crystal, system, method, remark, result
"a single Cu adatom on Si(100)-(2×1), with one H on each dimer atom", -, PBEsol, "the same calculation in r2SCAN+rVV10 missed its lab check on barriers; the adatom is metastable, as it's lower once it enters or rearranges the surface; it may sink or react before it hops", adatom migration barrier for hopping in the most favorable direction 0.499 eV
a-InZnO (In:Zn = 5:1), "O atom (neighbours Zn at 2.05 Å (which has 4 O), In at 2.09 Å (6 O), In at 2.09 Å (6 O), In at 2.19 Å (6 O)), quenched sample no. 2, free of defects", r2SCAN ΔSCF, not checked against measurements; a learned potential made the glass, O 1s XPS binding energy shift vs. the mean over O atoms in the defect-free film 0.07 eV